Calculated properties

At the DFT-PBE level, the (010) facet of Ti-Ir-Co-Al compound Ti₂IrCo₂Al (Amm2, No. 38) (5.6 Å slab) shows a work function Φ of 4.01 eV.

At the PBE0@PBE level, the (010) facet of O4 Si1 Sn1 (Cmmm, No. 65) (6.4 Å slab) shows an ionisation energy of 9.26 eV.

At the DFT-PBE level, a neutral missing S atom in S1 Se1 W1 (P3̄m1, No. 164) (24-site supercell, all Δμ = 0 relative to the elemental phases) (remark: doubtful: it includes the strain energy of another functional's geometry) shows a formation energy E_f of 3.23 eV.

At the DFT-PBEsol level, orthorhombic chromium monoboride shows a DOS near EF (about ±0.2 eV) of 0.695 states/eV per atom and an average Fermi velocity of 3.290 10⁵ m/s.

At the DFT-PBE level, the (110) facet of cubic cadmium sulfide (F4̄3m, No. 216) (12.6 Å slab) shows a mean nearest-neighbor separation of 2.515 Å, a slab thickness between the outermost nuclei of 10.77 Å and a minimum distance between any two atoms of 2.478 Å.

According to DFT-PBE, neutral O in an interstitial position in Hf1 Se1 Te1 (P3m1, No. 156) (27-site supercell, all Δμ = 0 relative to the elemental phases) (remark: doubtful: it includes the strain energy of another functional's geometry) has a formation energy E_f of -1.53 eV.

As measured, TaCo2 (Fd-3m) has a = 6.72 Å (MgCu2 type (C15)). At the DFT-PBEsol level, the Ta-Co compound TaCo₂ (Fd3̄m, No. 227) shows a unit-cell edge length a of 6.640 Å.

At the DFT-PBEsol level, the (101̄1) facet of silver (R3̄m, No. 166) (12.3 Å slab) shows a DOS near EF (about ±0.2 eV) of 0.283 states/eV per atom.

Experimentally, ZnS (phase not stated) has an ionisation energy of 7.5 eV (photothreshold). According to DFT-PBEsol, the (112̄0) facet of 4H-zinc sulfide (P6₃mc, No. 186) (7.6 Å slab) has an ionisation energy of 6.18 eV.

According to DFT-PBEsol, a Pb dopant on a Bi site in Bi2 Br1 Nd1 O4 (P4/mmm, No. 123) (1/8 substitution) has a substitution energy of -0.07 eV.

When undoped ZnSnO3 (R3c) is measured, the band gap is 3.4 eV. At the DFT (LDA) level, Al substituting for Sn in LiNbO3-type ZnSnO3 (R3c) (1 in 8) shows a computed width of the largest electronic gap close to EF of 1.595 eV and a computed occupied-unoccupied gap of 0.000 eV.

According to PET-OMat-S (machine-learned potential), Ag2 As2 S3 Se2 Te1 (Cm, No. 8) has a highest Γ-point phonon frequency of the simulation cell of 381.2 cm^-1.

At the DFT-PBE level, the (010) facet of Lu₂In₃N₅ (lutetium indium nitride) (Immm, No. 71) (9.5 Å slab) shows an electron affinity of 3.76 eV.

At the PBE0@PBE level, a slab cut parallel to the (001) plane of silica (≈9-Å-thick layer) shows a computed minimum vertical band gap of 6.364 eV.

According to DFT-PBEsol, the (100) surface of FeB-type TiSi (Pnma) (6.5 Å film) has a specific surface energy of 2.56 J m⁻².

At the MACE-MPA-0 (machine-learned potential) level, a neutral Al-on-Co antisite in CoAl2 (P-3m1) (27-atom cell, Al-rich) shows a formation energy E_f of -0.12 eV.